Computed values

1. a shorted capacitor of tetragonal (P4mm) PbZr0.5Ti0.5O3 (001) between TiN(001) electrodes, 17 cation planes thick, ending in PbO, ordered alloy, rock-salt TiN strained to fit the film, abrupt single-domain model: r2SCAN+rVV10 (remark: this method missed its lab check; the electrode is strained by up to 5.5%; sensitive to spin; a band edge is near the Fermi level in r2SCAN+rVV10, so carriers may spill into the film; includes any change in the interface's bonding) effective charge-screening length l_eff -0.030 Å